Simulation summary

Q: What does r2SCAN give for Ca2MgPd2 (P4/mbm)?
A: The PDOS(EF) of calcium 3d orbitals per eV per atom of Ca is 0.36 and the PDOS(EF) of palladium 4d orbitals per eV per atom of Pd is 0.12.

Q: What does r2SCAN give for Ba3Nb2O5S2 (I4/mmm)?
A: The PDOS(EF) of barium 5d orbitals per eV per atom of Ba is 0.037, the PDOS(EF) of niobium 4d orbitals per eV per atom of Nb is 1.02, the PDOS(EF) of oxygen 2p orbitals per eV per atom of O is 0.049 and the PDOS(EF) of sulfur 3p orbitals per eV per atom of S is 0.057.

Q: What does r2SCAN give for ScZrIrAg (F-43m)?
A: The PDOS(EF) of scandium 3d orbitals per eV per atom of Sc is 0.59, the PDOS(EF) of zirconium 4d orbitals per eV per atom of Zr is 1.24, the PDOS(EF) of iridium 5d orbitals per eV per atom of Ir is 0.49 and the PDOS(EF) of silver 4d orbitals per eV per atom of Ag is 0.11.

Task: estimate the r2SCAN result for Mg5In2Ga2 (Cmce).
Answer: PDOS(EF) of indium 5s orbitals per eV per atom of In 0.097, PDOS(EF) of indium 5p orbitals per eV per atom of In 0.64, PDOS(EF) of gallium 4s orbitals per eV per atom of Ga 0.086 and PDOS(EF) of gallium 4p orbitals per eV per atom of Ga 0.71

Task: estimate the r2SCAN+rVV10 result for Y8BiAs3Te4 (R-3m).
Answer: PDOS(EF) of tellurium 5p orbitals per eV per atom of Te 0.081

Q: What does r2SCAN give for GdCoSi2 (Cmcm)?
A: The PDOS(EF) of gadolinium 5d orbitals per eV per atom of Gd is 0.45, the PDOS(EF) of gadolinium 4f orbitals per eV per atom of Gd is 0.030, the PDOS(EF) of cobalt 3d orbitals per eV per atom of Co is 0.64 and the PDOS(EF) of silicon 3p orbitals per eV per atom of Si is 0.19.

Task: estimate the r2SCAN result for Ta5Nb4W (P4/mmm).
Answer: PDOS(EF) of tantalum 5d orbitals per eV per atom of Ta 1.02, PDOS(EF) of niobium 4d orbitals per eV per atom of Nb 1.16 and PDOS(EF) of tungsten 5d orbitals per eV per atom of W 0.93

Task: estimate the r2SCAN result for CaPd5 (P6/mmm).
Answer: PDOS(EF) of calcium 3d orbitals per eV per atom of Ca 0.13 and PDOS(EF) of palladium 4d orbitals per eV per atom of Pd 0.92

Task: estimate the r2SCAN+rVV10 result for La6Ge2TeSe3 (C2/m).
Answer: PDOS(EF) of lanthanum 5d orbitals per eV per atom of La 0.52, PDOS(EF) of lanthanum 4f orbitals per eV per atom of La 0.076, PDOS(EF) of germanium 4s orbitals per eV per atom of Ge 0.001, PDOS(EF) of germanium 4p orbitals per eV per atom of Ge 0.12, PDOS(EF) of tellurium 5s orbitals per eV per atom of Te 0.001 and PDOS(EF) of tellurium 5p orbitals per eV per atom of Te 0.060

Q: What does r2SCAN give for La2Cr2Si2N (C2/m)?
A: The PDOS(EF) of lanthanum 5d orbitals per eV per atom of La is 0.15, the PDOS(EF) of lanthanum 4f orbitals per eV per atom of La is 0.031, the PDOS(EF) of chromium 3d orbitals per eV per atom of Cr is 0.32, the PDOS(EF) of silicon 3p orbitals per eV per atom of Si is 0.13 and the PDOS(EF) of nitrogen 2p orbitals per eV per atom of N is 0.059.

Q: What does r2SCAN give for Ba3Al2Sn2 (Immm)?
A: The PDOS(EF) of barium 5d orbitals per eV per atom of Ba is 0.49, the PDOS(EF) of aluminum 3p orbitals per eV per atom of Al is 0.24, the PDOS(EF) of tin 5s orbitals per eV per atom of Sn is 0.005 and the PDOS(EF) of tin 5p orbitals per eV per atom of Sn is 0.14.

Task: estimate the r2SCAN result for Fe2Ni3Ir5 (C2/m).
Answer: PDOS(EF) of iron 3d orbitals per eV per atom of Fe 0.47, PDOS(EF) of nickel 3d orbitals per eV per atom of Ni 0.70 and PDOS(EF) of iridium 5d orbitals per eV per atom of Ir 0.75

Task: estimate the r2SCAN result for Rh6Ir2Zn (C2/m).
Answer: PDOS(EF) of rhodium 4d orbitals per eV per atom of Rh 1.24, PDOS(EF) of iridium 5d orbitals per eV per atom of Ir 1.26 and PDOS(EF) of zinc 3d orbitals per eV per atom of Zn 0.033

Q: What does r2SCAN give for La2RhCuAs2O2 (P-4m2)?
A: The PDOS(EF) of oxygen 2p orbitals per eV per atom of O is 0.038.

Q: What does r2SCAN give for Sc4Mo3 (Cmme)?
A: The PDOS(EF) of scandium 3d orbitals per eV per atom of Sc is 0.68 and the PDOS(EF) of molybdenum 4d orbitals per eV per atom of Mo is 0.66.

Q: What does r2SCAN give for UPdGa5 (P4/mmm)?
A: The PDOS(EF) of uranium 6d orbitals per eV per atom of U is 0.36, the PDOS(EF) of uranium 5f orbitals per eV per atom of U is 1.23, the PDOS(EF) of palladium 4d orbitals per eV per atom of Pd is 0.18, the PDOS(EF) of gallium 4s orbitals per eV per atom of Ga is 0.034 and the PDOS(EF) of gallium 4p orbitals per eV per atom of Ga is 0.19.